First-principles data

At the r2SCAN+rVV10 level, the reaction Si2H6(g) → Si2H5* + H* (dissociative adsorption) at two neighbouring atoms of a step's edge (bare Si and bare Si) on otherwise H-terminated Si(001)-(2×1) with nonrebonded SB steps (4.73 nm² surface cell) (remark: its electronic state is in doubt) shows a Si-Si distance at the transition state (a bond that the reaction forms) of 3.05 Å, a H-Si distance at the transition state (a bond that the reaction forms) of 2.17 Å, a Si-H distance at the transition state (a bond that the reaction breaks) of 1.57 Å and a lower bound on the transition state's imaginary frequency of 366 cm-1.